crystal	space group	method	longitudinal elastic wave velocity of the polycrystalline aggregate [km s⁻¹]	transverse elastic wave velocity v_t of the polycrystalline material [km s⁻¹]	Debye temperature (T_D) derived from the elastic tensor [K]
Zn2MgSe3	Cc	r²SCAN, from the elastic constants	4.50	2.32	266